Calculated properties

monoclinic As2Se3 in P21/c, Sb on Se's site, on the 4e site with 2 As neighbours at a mean 2.45 Å by r2SCAN+rVV10 → distance from the Sb atom to its nearest neighbour, As (charge -1) 2.67 Å, displacement of the Sb atom from the lattice site (charge -1) 0.37 Å
AlAs, point defect Sb<sub>Al</sub> by HSE → distance from the Sb atom to its nearest neighbour, As (charge +2) 2.59 Å, displacement of the Sb atom from the lattice site (charge +2) 0.05 Å, distance from the Sb atom to its nearest neighbour, As (charge +1) 2.64 Å, displacement of the Sb atom from the lattice site (charge +1) 0.06 Å, distance from the Sb atom to its nearest neighbour, As (charge 0) 2.66 Å, displacement of the Sb atom from the lattice site (charge 0) 0.49 Å